{"formula": "Ti2NbCu12", "sg": "I4/m, no. 87", "case": "under 5 GPa", "xc": "hybrid DFT (HSE06)", "DOS within ~0.4 eV of EF [states/eV per atom]": 0.442}